Computed values

La2Mg2Rh4B [I4/mmm] | DFT-r2SCAN | plasma frequency 3.70 eV | rms Fermi velocity 4.38 ×10⁵ m/s | resistivity times mean free path 16.6 ×10⁻¹⁶ Ω m² | lowest plasma frequency 3.51 eV | highest plasma frequency 3.79 eV | resistivity times mean free path along best axis 16.6 ×10⁻¹⁶ Ω m²
CaSr3Po4 [Cmmm] | r2SCAN+rVV10 | electrons per atom (filled shells, Po 6p) 5.4 | band centre from the valence band top (filled shells, Po 6p) -1.47 eV
InIrLa [C2/m] | DFT-r2SCAN | colour CIELAB (L*) 76 | colour CIELAB (a*) 0.00 | colour CIELAB (b*) 2 | colour CIELAB (C*) 2
tetragonal spinel cobalt manganite | r2SCAN+U | bulk modulus 155 GPa